DFT results

N_i^× in PdIn2 (I4/mcm) (24-site supercell) was studied in HSE12, where its density of states within about 0.4 eV of the Fermi level equals 0.309 states/eV per atom.
The (11-20) surface of Co3AgCu2 (P3m1) (6.4 Å film) was studied in HSE06, where its density of states within about 0.2 eV of the Fermi level equals 0.232 states/eV per atom and its spin polarisation near the Fermi level equals -12.34 %.
Within r2SCAN, P_Te in Sc2SbTe (P4/mmm) (1 of 8 replaced) is found to have a substitution energy of -0.97 eV.
Within LDA, Cs2K2ZnBi2 (R-3m) is found to have an elastic constant C33 of 34.86 GPa, an elastic constant C44 of 3.70 GPa, a highest zone-centre vibration of the computed cell of 263.3 cm⁻¹, a Poisson's ratio (Hill average) of 0.309, a longitudinal speed of sound in a polycrystal of 2.288 km/s and a transverse speed of sound in a polycrystal of 1.202 km/s.
Within r2SCAN, Ca_Sb^× (site 2 of 4) in CaSb2S4 (P1) (28-atom supercell, referenced to the pure elements) (remark: doubtful: it includes the strain energy of another functional's geometry) is found to have a formation energy of -3.66 eV.
Within LDA, Pb_Ti in Ti2AlN (P63/mmc) (25% Pb-doped) (remark: doubtful: the average over energy may be far from the value at the Fermi level itself, and can even change the other way) is found to have a density of states within about 0.4 eV of the Fermi level of 0.462 states/eV per atom.
Hf2ZrTaSi2 (Fmm2) was studied in PBEsol (remark: without LO-TO splitting), where its highest zone-center phonon frequency equals 379 cm⁻¹.
Within PBEsol, Va_Ti^× (site 1 of 4) in Ti9VSi6 (P312) (32-atom supercell, referenced to the pure elements) is found to have a formation energy of 2.98 eV.
Within r2SCAN, Ca2MgPt4Ge3 (C222) (remark: doubtful: the cells may differ in a second way, such as a distortion that only some of them made, so their differences needn't come from the stated change) is found to have a density of states within about 0.4 eV of the Fermi level of 0.475 states/eV per atom.
Within r²SCAN+rVV10, a (110) slab of KAgC2 (P4/mmm) (12.0 Å thin film) is found to have an electron affinity of 2.69 eV.
Within HSE06, Ag6Ni2RhAu3 (Cmmm) is found to have a calculated band gap of 0.00 eV.
Within r²SCAN+SOC, V6MoAl (Pm-3) is found to have a density of states within about 0.4 eV of the Fermi level of 1.002 states/eV per atom.